We ran r2SCAN on Ce2MnO2Te2 (C2/m) and found that its b-axis electron effective mass is 0.65 mₑ, its electron effective mass at 3° from c* is 1.9 mₑ and its electron m* at 3° relative to the a axis is 3.2 mₑ.
When C4H16Cl6N2Ti (Pnnm) is calculated with r²SCAN+rVV10, the electron effective mass along [001] is 3.5 mₑ.
We ran r²SCAN+rVV10 on ClH2LuO2 (Pnma) and found that its b-axis electron effective mass is 0.74 mₑ, its effective electron mass in the a direction is 1.1 mₑ and its electron effective mass along [001] is 1.5 mₑ.
When BrILi5N (Imm2) is calculated with r2SCAN, the b-axis electron effective mass is 0.35 mₑ, the effective electron mass in the a direction is 0.37 mₑ and the electron effective mass along [001] is 0.39 mₑ.
We ran r2SCAN on CrGe2La6S14 (P1) and found that its effective mass of electrons at an angle of 16° to the crystallographic b axis is 2.0 mₑ, its electron m* at 16° relative to the a axis is 2.4 mₑ and its electron effective mass perpendicular to the ab plane is 9.6 mₑ.
We ran r²SCAN+rVV10 on AuCsI6 (P-1) and found that its effective mass mn* for electrons 15° away from [10−1] is 0.80 mₑ, its effective mass of electrons at an angle of 13° to the crystallographic b axis is 0.90 mₑ and its effective mass mn* for electrons 24° away from [101] is 11 mₑ.
We ran r2SCAN on AlC2LiN4 (Pbcn) and found that its effective electron mass in the a direction is 0.45 mₑ, its b-axis electron effective mass is 1.0 mₑ and its electron effective mass along [001] is 3.6 mₑ.
We ran r²SCAN+U on SrFe3(CO3)4 (R3) and found that its effective mass of electrons in the (001) plane is 7.9 mₑ and its electron effective mass along [001] is 12 mₑ.
We ran r²SCAN+rVV10 on AuCsHgSe2 (Cmme) and found that its b-axis electron effective mass is 0.21 mₑ, its effective electron mass in the a direction is 0.43 mₑ and its electron effective mass along [001] is 0.58 mₑ.
We ran r²SCAN+rVV10 on Br9CsRb2Sb2 (P-3m1) and found that its effective mass of electrons in the (001) plane is 0.44 mₑ and its electron effective mass along [001] is 0.39 mₑ.
When Fe2MoO9Sr3 (C2/m) is calculated with r²SCAN+U, the electron effective mass along [001] is 0.63 mₑ and the electron effective mass m* parallel to the reciprocal axis a* is 24 mₑ.
We ran r2SCAN on As2Cu3K3 (R-3m) and found that its effective mass of electrons in the (001) plane is 0.35 mₑ and its electron effective mass along [001] is 0.82 mₑ.